Calculated properties

thermal ALD of Mo on Mo(111) from Mo(CO)6, then CH3OH, doses: 10 Pa for 2 s then 100 Pa for 10 s, with 5 s purges
functional: a mean-field microkinetic model on r2SCAN+rVV10//rev-vdW-DF2 (worse than guessing on published processes)
remark: this model missed its lab check; the model has no sink for the precursor's carbon, so any that stays limits growth; saturation is unsure, as dense layers rebuild the surface; unlimited, CVD-like growth from an endless supply of gas, with solid C favoured; the precursor alone deposits more if its residues can form a compound; not yet steady
net areal density of Mo atoms added per cycle at 400 °C: 15 atoms/nm²

thermal ALD of MoSi2 on Si-terminated hexagonal MoSi2(10-11) from MoH2Cp2, then SiH4, doses: 10 Pa for 2 s then 100 Pa for 10 s, with 5 s purges
functional: a mean-field microkinetic model on r2SCAN+rVV10//rev-vdW-DF2 (worse than guessing on published processes)
remark: this model missed its lab check; growth from the precursor alone may be false; the model has no sink for the precursor's carbon, so any that stays limits growth; saturation is unsure, as dense layers rebuild the surface; no growth of MoSi2; that may be false, as this functional puts deposition too far uphill
net areal density of Mo atoms added per cycle at 100 °C: 0.00 atoms/nm²
net areal density of Si atoms added per cycle at 100 °C: 0.00 atoms/nm²

thermal-mode ALD of Mo5Si3, step 1 MoF5, step 2 Si2H6, on the Si-terminated Mo5Si3(110) growth surface, doses: 10 Pa for 2 s then 100 Pa for 10 s, with 5 s purges
functional: a mean-field microkinetic model on r2SCAN+rVV10//rev-vdW-DF2 (worse than guessing on published processes)
remark: this model missed its lab check; growth from the precursor alone may be false; some by-products' volatility is assumed; saturation is unsure, as dense layers rebuild the surface; no growth of Mo5Si3; that may be false, as this functional puts deposition too far uphill; the outcome rests on a by-product's vapour pressure, which is very unsure
net areal density of Mo atoms added per cycle at 200 °C: 0.080 atoms/nm²
net areal density of Si atoms added per cycle at 200 °C: 0.16 atoms/nm²